DFT results

Crystal & Symmetry & Case & Method & Work function [eV] \\
\hline
B$_{2}$NbTa$_{2}$ & P4/mbm, #127 & (210) slab & r2SCAN & 4.41 \\